{"formula": "AgHg2InTe4", "sg": "I-42m", "case": "Bi substituting for Te, 1 in 16", "xc": "BLYP", "remark": "doubtful: it includes the strain energy of another functional's geometry", "substitution energy [eV]": 1.00}
{"formula": "Ga2Cu2LaMg", "sg": "C2/m", "case": "neutral La vacancy (VLa), calculated in a cell of 24 atoms", "xc": "PBEsol", "remark": "doubtful: it relaxed to a cell whose proportions differ from the given one's by over 8%", "density of states within about 0.4 eV of the Fermi level [states/eV per atom]": 0.527}